SevenNet-l3i5 (machine-learned potential) gives YCuZn4 [No. 160] (remark: doubtful: the cell is unstable against strain in DFT) a C11 of 69.88 GPa, a C12 of 80.58 GPa, a C13 of 62.00 GPa, a C33 of 110.3 GPa and a C44 of 3.47 GPa.